Computed values

Crystal; Space group; Theory; Result
orthorhombic Ba2Si2Te5; Pna21, No. 33; r2SCAN+rVV10 shifted to the HSE06 gap; "zero-frequency electronic refractive index 2.82; high-frequency dielectric constant ε_∞ 7.96; index of refraction n for 589 nm light 3.31; zero-frequency electronic birefringence Δn(0) 0.050; Δn(589 nm) 0.224; direct-transition absorption onset at α = 1 × 10⁴ cm⁻¹ 2.19 eV"
ZnSeO3·H2O; P21/c; r2SCAN+rVV10 shifted to the HSE06 gap; "zero-frequency electronic refractive index 1.80; high-frequency dielectric constant ε_∞ 3.23; index of refraction n for 589 nm light 1.82; zero-frequency electronic birefringence Δn(0) 0.138; Δn(589 nm) 0.146; Abbe number 41"
C12H16Cl2N4Ni; P21/c; r2SCAN+rVV10 shifted to the HSE06 gap; "zero-frequency electronic refractive index 1.75; high-frequency dielectric constant ε_∞ 3.05; index of refraction n for 589 nm light 1.78; zero-frequency electronic birefringence Δn(0) 0.169; Δn(589 nm) 0.187; Abbe number 31"
monoclinic K3NaTc2O8 (potassium sodium technetium oxide); C2/m, No. 12; r2SCAN shifted to the HSE06 gap; "zero-frequency electronic refractive index 1.92; high-frequency dielectric constant ε_∞ 3.68; zero-frequency electronic birefringence Δn(0) 0.038; Δn(589 nm) 1.437; direct-transition absorption onset at α = 1 × 10⁴ cm⁻¹ 1.57 eV; calculated offset of the absorption onset above the band gap 0.01 eV"